compound	system	functional	remark	d(C–H) [Å]	d(C–Ga) [Å]	perpendicular height above the outermost heavy atom of the adsorbate-free substrate [Å]
dehydrated amorphous SiO2 surface exposing strained silicon atoms and bearing 1.4 free OH groups per square nanometer	C atom (in C2H6Ga; bonded to 3 H and Ga; one of 2 alike) of reacted GaMe3 (split into C2H6Ga (on O) and CH3 (on Si)), 0.69 nm⁻² coverage	r2SCAN+rVV10	one small patch, and a learned potential made the glass; the surface is metastable, as it has a lower form; other products may be lower	1.09	1.93	0.4